Computed values

Compound	Space group	Functional	Magnetization M [Bohr magnetons per atom]
HfMoMn4	F-43m, #216	r²SCAN	0.00
MnNi9Cu2	P4/mmm	r²SCAN	0.74
La4Au3Zn	Pmm2, #25	r²SCAN	0.04
C26H24CuN6O6	P-1, #2	r2SCAN+rVV10	0.02